Computed values

Crystal	Symmetry	Case	Functional	Remark	Result
Li2CdSnS4	No. 121	+1.5% biaxial strain in the (001) plane	r2SCAN	-	elastic strain energy 1.737 meV atom⁻¹; avg. in-plane stress (+ = tension) 0.804 GPa
YAu	Cmcm	-	HSEsol	without LO-TO splitting	highest phonon wavenumber at q = 0 (without LO–TO splitting) 160 cm-1
Ba2ZrS2Se2	I4/mmm	-	r2SCAN	doubtful	conduction-band effective mass 0.29 m_0
Cd2Hg2ZnS5	No. 119	-1.5% biaxial strain in the (001) plane, other dimensions held	r2SCAN	-	calculated smallest valence-to-conduction band gap at the same k-point 0.931 eV
Mg4ZnS5	No. 119	on the lattice of Mg4ZnSe5	HSE06	-	calculated smallest valence-to-conduction band gap at the same k-point 3.473 eV
K2TeBr4	No. 139	on the lattice of K2TeI4	RS-DDH	-	calculated smallest valence-to-conduction band gap at the same k-point 4.253 eV
NiZrF6	No. 225	-0.75% biaxial strain in the (001) plane	PBE0-1/3	without LO-TO splitting	highest phonon wavenumber at q = 0 (without LO–TO splitting) 692 cm-1
LiHg2BSe4	I-4	+3% biaxial strain in the (001) plane	r2SCAN	-	average volume per atom 23.6 Å³/atom